Simulation summary

Na3NO4 (space group Cm) by r²SCAN, of the electrons alone → refractive index n 1.540, double refraction 0.013
rhombohedral magnesium aluminate (space group R32) by r²SCAN, of the electrons alone, at long wavelengths → refractive index n 1.506, double refraction 0.035; vs experimental value: MgAl2O4 (spinel, Fd-3m): refractive index 1.723 (at 589 nm)
trigonal Mg3In2N4 (space group P-3m1) by r²SCAN, of the electrons alone, at long wavelengths → refractive index n 2.646, double refraction 0.120
triclinic LiZnI7 (space group P1) by r²SCAN, of the electrons alone → refractive index n 2.215
monoclinic ScOF (space group P21/c) by r²SCAN, of the electrons alone, at long wavelengths → refractive index n 1.873, double refraction 0.180
SrBe3O4 (space group R3) by r²SCAN, of the electrons alone, at long wavelengths → refractive index n 1.732, double refraction 0.022
rhombohedral ZnHfF6 (space group R-3) by r²SCAN, of the electrons alone, at long wavelengths → refractive index n 1.482, double refraction 0.008
tetragonal sodium tetrachloroiodate (space group P4/mbm) by r²SCAN, of the electrons alone, at long wavelengths → refractive index n 1.849, double refraction 0.253
cubic PtGeS (space group P2_13) by r²SCAN, of the electrons alone → refractive index n 4.093, double refraction 0.000
orthorhombic Na3Dy2(BO3)3 (space group Amm2) by r²SCAN, of the electrons alone, at long wavelengths → refractive index n 1.728, double refraction 0.030
K2TeSe2 (space group Cmc21) by r²SCAN, of the electrons alone → refractive index n 2.642, double refraction 1.151
YBiCu2S4 (space group P3m1) by r²SCAN, of the electrons alone, at long wavelengths → refractive index n 3.333, double refraction 0.385
Cs3NbO4 (space group I-42m) by r²SCAN, of the electrons alone, at long wavelengths → refractive index n 1.678, double refraction 0.003
cubic Ba2CaMoO6 (space group Fm-3m) by r²SCAN, of the electrons alone, at long wavelengths → refractive index n 2.106, double refraction 0.000
orthorhombic PdSiS (space group Pca2_1) by r²SCAN, of the electrons alone, at long wavelengths → refractive index n 4.173, double refraction 0.203
cubic NaLiBa2F6 (space group Fm-3m) by r²SCAN, of the electrons alone, at long wavelengths → refractive index n 1.562, double refraction 0.000
hexagonal Sr3Hf3O6(BO3)2 (space group P-62m) by r²SCAN, of the electrons alone, at long wavelengths → refractive index n 1.865, double refraction 0.055
cubic Cs2UZrO6 (space group Fm-3m) by LDA, of the electrons alone, at long wavelengths → refractive index n 2.393, double refraction 0.000
fergusonite yttrium niobate by r²SCAN, of the electrons alone, at long wavelengths → refractive index n 2.113, double refraction 0.112
NaLiNb2O6 (space group R3) by r²SCAN, of the electrons alone, at long wavelengths → refractive index n 2.184, double refraction 0.076
Bi2O3 (space group P-421c) by r²SCAN, of the electrons alone, at long wavelengths → refractive index n 2.391, double refraction 0.028; vs experimental value: Bi2O3 (P21/c): refractive index 2.45 (at 589 nm)
α-gallium phosphate by PBEsol, of the electrons alone, at long wavelengths → refractive index n 1.661, double refraction 0.021; vs experimental value: refractive index 1.603 (quartz type, at 589 nm)
orthorhombic cadmium hydroxyfluoride (space group Pmn2_1) by r²SCAN, of the electrons alone, at long wavelengths → refractive index n 1.700, double refraction 0.054
orthorhombic CsAgBr2 (space group Cmcm) by r²SCAN, of the electrons alone → refractive index n 1.840, double refraction 0.031